Within transition-state theory on optB88-vdW//r²SCAN+rVV10 (no better than guessing on published processes), the initial uptake of tetrakis(dimethylamido)zirconium after the inhibitor acetylacetone (enol) (100 Pa; a layer with a one-molecule gap in each cell wherever it stays) on clean W(110) vs. amorphous SiO2 with 4.1 OH/nm² (10 Pa precursor partial pressure) (remark: r2SCAN+rVV10 missed its lab check on sticking probabilities; first steps on ideal surfaces, not a film's selectivity; one patch of a glass that a learned potential made; the slab has a lower form; this approach missed its lab check on selectivity; uptake on SiO2 may be too high; uptake on W(110) is rough) is found to have a log10 of the ratio of the uptake rate on W(110) to that on SiO2 at 150 °C of -4.3, a log10 of the ratio of the uptake rate on W(110) to that on SiO2 at 250 °C of -5.6 and a log10 of the ratio of the uptake rate on W(110) to that on SiO2 at 350 °C of -6.4.